DFT results

[rev-vdW-DF2] cristobalite-like BO4P: crystal density = 2.79 g/cc, energy relative to competing phases = -172 meV per atom [expt.: density 2.804 g/cm³ (tetragonal, X-ray density, grown by chemical transport)]
[r2SCAN meta-GGA] MgO6Ta2 [No. 60], (311) surface: E_surf = 1.23 J/m2
[r²SCAN+rVV10] NbMo5 [Cmmm]: theoretical VBM–CBM gap = 0.00 eV
[r2SCAN meta-GGA] O5Sn2Sr [No. 55]: G = 60 GPa, Young's modulus = 153 GPa
[r²SCAN+rVV10] ZrW2O8 [C2/c]: heat of formation = -2.70 eV atom⁻¹
[r2SCAN meta-GGA] Ge2O6Ti [No. 15]: largest principal value of the r2SCAN BTE lattice thermal conductivity tensor at 300 K = 4.86 W/m-K
[r²SCAN+rVV10] InAlTe2 [I4/mcm]: crystal density = 5.44 g/cc, energy relative to competing phases = -10 meV per atom, cohesive energy E_c = 3.30 eV atom⁻¹
[r²SCAN+rVV10] Au4Ca5 [No. 14]: magnetization M = 0.00 μB per atom